First-principles data

optB88-vdW//rev-vdW-DF2 predicts that dissociation of adsorbed cyclo[CH2CH2CH2CH2CH2CH2CH2CH2] into cyclo[CH2CH2CH2CH2CH2CH2CH2CH]* and H* on Cu(111) (remark: not checked against measurements) has a surface reaction energy ΔE, each adsorbate in its own cell of 1.13 eV. r²SCAN+rVV10//rev-vdW-DF2 gives SiHCl3* → SiHCl2* + Cl* on Mo(111) (remark: not checked against measurements) a surface reaction energy ΔE, each adsorbate in its own cell of -3.17 eV. r²SCAN+rVV10//rev-vdW-DF2 predicts that the reaction Ru(cod)(CO)3* + O* → Ru(cod)(CO)2* + CO2* on Ru(0001) (cod: 1,5-cyclooctadiene) (remark: this method puts whole depositions too far uphill; a ligand is bound by another atom than usual) has a surface reaction energy ΔE, each adsorbate in its own cell of 1.04 eV. RPBE//rev-vdW-DF2 predicts that the elementary step Al(C2H5)2Br* → Al(C2H5)2* + Br* at the Al/Sc-terminated (111) surface of Al3Sc (remark: this method puts whole depositions too far uphill) has a surface reaction energy ΔE, each adsorbate in its own cell of -0.19 eV. rev-vdW-DF2 gives the step with initial state cyclo[CCH(O)CHCHCHCH]* and final state CHCHCHCHCCHO* on Ir (211) (remark: not checked against measurements) a surface reaction energy ΔE, each adsorbate in its own cell of -0.98 eV. r²SCAN+rVV10//rev-vdW-DF2 predicts that Ti(CH3)Cl2_ad → Ti(CH3)Cl_ad + Cl_ad on Al-terminated γ-TiAl (110) (remark: this method puts whole depositions too far uphill; the energy of spin polarization is rev-vdW-DF2's; the slab's lower magnetic state isn't used) has a surface reaction energy ΔE, each adsorbate in its own cell of 0.39 eV. r²SCAN+rVV10//rev-vdW-DF2 predicts that the step SiH4* + Cl* → SiH3* + HCl* on Mo3Si(110) with Si termination (remark: not checked against measurements) has a surface reaction energy ΔE, each adsorbate in its own cell of 0.96 eV. optB88-vdW//r²SCAN+rVV10 gives the reaction O-H* + Ru(tmm)(CO)3 → O-Ru(CO)3(tmm·H)* (Ru(tmm)(CO)3 = tricarbonyl(trimethylenemethane)ruthenium) at a full inhibitor layer of 1,3-dimethylimidazol-2-ylidene (bound by IMe + H* → C5H9N2*; 0.7 per nm²) on methylated amorphous SiO2 (a model of SiOCH), with 2.8 Si-CH3 and 1.4 OH per nm² (1.45 nm² cell) (remark: not checked against measurements; one patch of a glass that a learned potential made; the slab may have a lower form) a reaction energy to the adsorbed products, relative to the separated reactants of -0.65 eV.